Q: What does HSE06 hybrid DFT give for a configurationally random alloy of CuGaS$_{0.208}$Se$_{1.792}$ in I$\bar{4}$2d?
A: The computed band gap E$_{g}$ is 1.42 eV.

Q: What does HSE06 hybrid DFT give for a random alloy of SrZr0.25Hf0.75O3 in Pnma?
A: The computed band gap E$_{g}$ is 5.77 eV.

Task: estimate the HSE06 hybrid DFT result for a random alloy of BaMo0.75Sn0.25O3 in P4/mmm.
Answer: computed band gap E$_{g}$ 1.16 eV

Q: What does HSE06 hybrid DFT give for a configurationally random alloy of Cu$_{2}$ZnSi$_{0.5}$Ge$_{0.5}$S$_{4}$ in Pmn2$_{1}$?
A: The computed band gap E$_{g}$ is 2.09 eV.

Q: What does HSE06 hybrid DFT give for a configurationally random alloy of GdYWO$_{6}$ in P2$_{1}$2$_{1}$2$_{1}$?
A: The computed band gap E$_{g}$ is 4.98 eV.

Task: estimate the HSE06 hybrid DFT result for a configurationally random alloy of LaV$_{0.625}$Ti$_{0.375}$O$_{3}$ in P2$_{1}$/c.
Answer: computed band gap E$_{g}$ 1.07 eV

Task: estimate the HSE06 hybrid DFT result for a configurationally random alloy of Al$_{3.778}$In$_{0.222}$C$_{3}$ in R$\bar{3}$m.
Answer: computed band gap E$_{g}$ 2.10 eV

Q: What does HSE06 hybrid DFT give for a configurationally random alloy of Ta$_{0.5}$V$_{1.5}$O$_{5}$ in C2/c?
A: The computed band gap E$_{g}$ is 2.89 eV.

Task: estimate the HSE06 hybrid DFT result for a configurationally random alloy of Ti$_{0.875}$Hf$_{0.125}$O$_{2}$ in Pbca.
Answer: computed band gap E$_{g}$ 3.98 eV

Q: What does r2SCAN+U give for GdV$_{2}$O$_{4}$ in C2?
A: The computed band gap E$_{g}$ is 0.82 eV.

Task: estimate the r2SCAN+U result for lanthanum cobalt manganite in R$\bar{3}$.
Answer: computed band gap E$_{g}$ 1.60 eV

Task: estimate the HSE06 hybrid DFT result for a configurationally random alloy of La$_{0.125}$Y$_{0.875}$VO$_{3}$ in Pnma.
Answer: computed band gap E$_{g}$ 2.36 eV

Q: What does HSE06 hybrid DFT give for a configurationally random alloy of Al$_{3.778}$B$_{0.222}$C$_{3}$ in R$\bar{3}$m?
A: The computed band gap E$_{g}$ is 2.22 eV.

Q: What does r2SCAN meta-GGA give for monoclinic Cr$_{3}$Se$_{4}$ in C2/m?
A: The computed band gap E$_{g}$ is 0.00 eV.

Task: estimate the HSE06 hybrid DFT result for a random alloy of SrSi0.5Ge0.5O3 in C2/c.
Answer: computed band gap E$_{g}$ 5.63 eV

Task: estimate the HSE06 hybrid DFT result for a configurationally random alloy of CuIn$_{0.625}$B$_{0.375}$S$_{2}$ in I$\bar{4}$2d.
Answer: computed band gap E$_{g}$ 1.85 eV